Simulation summary

At the rev-vdW-DF2 level, an ordered monolayer of the carboxylic acid C3H6O2 (R-COOH → RCOO* + ½ H2, R = ethyl) on bare Rh(111) surface (molecules packed at 4.02 per nm², 1 to a cell) (remark: this kind of calculation missed its lab check) shows a monolayer thickness (from the uncoated surface's top atom to the molecules', not counting H) of 4.3 Å.
According to rev-vdW-DF2, an ordered monolayer of the silanetriol C8H20O3Si (O-H* + R-Si(OH)3 → O-Si(OH)2R* + H2O, R = octyl) on hydroxylated m-ZrO₂(1̄11), 4.5 bridging OH groups per nm² (molecules packed at 2.25 per nm², 1 to a cell) (remark: this kind of calculation missed its lab check; the silanes aren't cross-linked; protons moved, so the layer isn't quite the equation's product; includes a rearrangement of the surface) has a monolayer thickness (from the uncoated surface's top atom to the molecules', not counting H) of 5.9 Å.
At the rev-vdW-DF2 level, an ordered monolayer of the phosphonic acid C6H7O3P (R-PO(OH)2 → RPO3* + H2, R = phenyl) on bare Au(111) surface (molecules packed at 3.92 per nm², 2 to a cell) (remark: this kind of calculation missed its lab check; without the herringbone reconstruction) shows a monolayer thickness (from the uncoated surface's top atom to the molecules', not counting H) of 7.1 Å.
At the rev-vdW-DF2 level, an ordered monolayer of the aminosilane C11H19NSi (O-H* + R-SiMe2(NMe2) → O-SiMe2R* + HNMe2, R = benzyl) on (0001) face of 4H-SiC fully covered with OH, one on each surface Si atom (molecules packed at 3.05 per nm², 2 to a cell) (remark: this kind of calculation missed its lab check; on the hexagonally stacked one of this polytype's two terraces) shows a monolayer thickness (from the uncoated surface's top atom to the molecules', not counting H) of 6.8 Å.
At the rev-vdW-DF2 level, an ordered monolayer of the silanetriol C10H7F17O3Si (O-H* + R-Si(OH)3 → O-Si(OH)2R* + H2O, R = 1H,1H,2H,2H-perfluorodecyl) on hydroxylated rutile SnO2(110), with 4.7 terminal OH and 4.7 bridging OH per nm² (molecules packed at 3.11 per nm², 2 to a cell) (remark: this kind of calculation missed its lab check; sensitive to the slab's thickness; the silanes aren't cross-linked) shows a monolayer thickness (from the uncoated surface's top atom to the molecules', not counting H) of 12.7 Å.
According to rev-vdW-DF2, an ordered monolayer of the thiol C2H6S (R-SH → RS* + H*, R = ethyl, H* on a surface anion) on pristine (101̄0) surface of wurtzite ZnO (molecules packed at 2.98 per nm², 1 to a cell) (remark: this kind of calculation missed its lab check) has a monolayer thickness (from the uncoated surface's top atom to the molecules', not counting H) of 3.6 Å.
At the rev-vdW-DF2 level, an ordered monolayer of the phosphonic acid C4H11O3P (R-PO(OH)2 → RPO3H* + H*, R = butyl, H* on a surface anion) on bare (101̄0) surface of AlN (molecules packed at 4.32 per nm², 2 to a cell) (remark: this kind of calculation missed its lab check; protons moved, so the layer isn't quite the equation's product; the molecules pull a cation off the surface, and may etch it) shows a monolayer thickness (from the uncoated surface's top atom to the molecules', not counting H) of 7.1 Å.
At the rev-vdW-DF2 level, an ordered monolayer of the alcohol C4H10O (R-OH → RO* + H*, R = butyl, H* on a surface anion) on bare GeO₂(110) in the rutile structure (molecules packed at 4.2 per nm², 3 to a cell) (remark: this kind of calculation missed its lab check; sensitive to the slab's thickness; protons moved, so the layer isn't quite the equation's product) shows a monolayer thickness (from the uncoated surface's top atom to the molecules', not counting H) of 4.6 Å.
At the rev-vdW-DF2 level, an ordered monolayer of the alkene C8H3F5 (Si-H* + R-CH=CH2 → Si-CH2CH2R*, R = pentafluorophenyl) on (111)-oriented silicon passivated with one hydrogen atom on each topmost atom (molecules packed at 3.91 per nm², 2 to a cell) (remark: this kind of calculation missed its lab check) shows a monolayer thickness (from the uncoated surface's top atom to the molecules', not counting H) of 8.3 Å.
At the rev-vdW-DF2 level, an ordered monolayer of the carboxylic acid C12H25NO2 (R-COOH → RCOO* + H*, R = 11-aminoundecyl, H* on a surface anion) on bare (001)-oriented monoclinic HfO₂ surface (molecules packed at 2.53 per nm², 2 to a cell) (remark: this kind of calculation missed its lab check; includes a rearrangement of the surface) shows a monolayer thickness (from the uncoated surface's top atom to the molecules', not counting H) of 8.7 Å.
At the rev-vdW-DF2 level, an ordered monolayer of the amine C10H6F17N (R-NH2 → RNH2*, R = 1H,1H,2H,2H-perfluorodecyl) on bare Ir(111) surface (molecules packed at 3.14 per nm², 2 to a cell) (remark: this kind of calculation missed its lab check) shows a monolayer thickness (from the uncoated surface's top atom to the molecules', not counting H) of 13.3 Å.
At the rev-vdW-DF2 level, an ordered monolayer of the thiol C10H5F17S (R-SH → RS* + ½ H2, R = 1H,1H,2H,2H-perfluorodecyl) on bare Pt(111) surface (molecules packed at 3 per nm², 1 to a cell) (remark: this kind of calculation missed its lab check) shows a monolayer thickness (from the uncoated surface's top atom to the molecules', not counting H) of 12.0 Å.